Simulation summary

[r²SCAN] Sr2ScPt4Al3 (P-4m2, tetragonal): N(EF) including spin-orbit coupling = 0.52 per eV per atom
[r²SCAN] NiRu2Ir6 (C2/m, monoclinic): N(EF) including spin-orbit coupling = 0.90 per eV per atom, binding energy per atom relative to free atoms (SOC included) = 6.14 eV per atom
[r2SCAN+U+rVV10] NaMnI4 (C2/m): N(EF) including spin-orbit coupling = 0.63 per eV per atom
[r²SCAN] Ag4In3Sn2 (C2/m, monoclinic): N(EF) including spin-orbit coupling = 0.36 per eV per atom
[r²SCAN] Y2NiIr4P3 (P-4m2, tetragonal): N(EF) including spin-orbit coupling = 0.30 per eV per atom, binding energy per atom relative to free atoms (SOC included) = 5.84 eV per atom
[r²SCAN] LaYAuSi3 (Fmmm, orthorhombic): N(EF) including spin-orbit coupling = 0.34 per eV per atom
[r²SCAN] CsIr2As2 (I4/mmm): N(EF) including spin-orbit coupling = 0.25 per eV per atom
[r²SCAN] Y2AuZn4Ga3 (P-4m2): N(EF) including spin-orbit coupling = 0.31 per eV per atom
[r²SCAN] Pt5AuSi (P4/mmm): N(EF) including spin-orbit coupling = 0.57 per eV per atom
[r²SCAN] Mn2Pt8P (P4/mmm, tetragonal): N(EF) including spin-orbit coupling = 0.58 per eV per atom, binding energy per atom relative to free atoms (SOC included) = 5.14 eV per atom
[r²SCAN] Ti2Te (Cmcm, orthorhombic): N(EF) including spin-orbit coupling = 0.60 per eV per atom
[r²SCAN] FeZnSb2 (P-3m1, trigonal): N(EF) including spin-orbit coupling = 0.56 per eV per atom
[r²SCAN] BiInNbO6 (P4_2nm, tetragonal): N(EF) including spin-orbit coupling = 0.18 per eV per atom
[r2SCAN+rVV10] Fr3Te2Se2 (P-1, triclinic): N(EF) including spin-orbit coupling = 0.60 per eV per atom
[r²SCAN] Ti2FeCoSb2 (R3m): N(EF) including spin-orbit coupling = 0.43 per eV per atom
[r²SCAN] Hf6Ni7Ga16 (Fm-3m): N(EF) including spin-orbit coupling = 0.30 per eV per atom
[r²SCAN] BaPtAg2In4 (R-3m, rhombohedral): N(EF) including spin-orbit coupling = 0.38 per eV per atom
[r²SCAN] La2Ir4ZnSn3 (P-4m2): N(EF) including spin-orbit coupling = 0.65 per eV per atom
[r²SCAN] MgIr2Ge (P4/mmm, tetragonal): N(EF) including spin-orbit coupling = 0.31 per eV per atom
[r²SCAN] LiPrSn (P63mc): N(EF) including spin-orbit coupling = 0.19 per eV per atom
[r²SCAN] CaPdSn4 (P21/m): N(EF) including spin-orbit coupling = 0.43 per eV per atom
[r²SCAN] Sc8As3PTe4 (R-3m, rhombohedral): N(EF) including spin-orbit coupling = 0.47 per eV per atom
[r2SCAN+rVV10] Li2ZrGeTe4 (P2/m, monoclinic): N(EF) including spin-orbit coupling = 0.02 per eV per atom
[r²SCAN] NaPu2F8 (P-1, triclinic): N(EF) including spin-orbit coupling = 0.68 per eV per atom